Formula & Space group & Case & Theory & δ(Sn) relative to CaSnO$_{3}$ or SnO$_{2}$ [mm/s] & ΔE$_{Q}$(Sn) [mm/s] & EFG V$_{zz}$ (Sn) [×10²¹ V/m²] & Asymmetry parameter of the electric field gradient at Sn \\
\hline
RbPuSnSe$_{3}$ & #11 & 119Sn Mössbauer spectrum & r2SCAN+rVV10 & 2.84 & 0.95 & -11.4 & 0.15 \\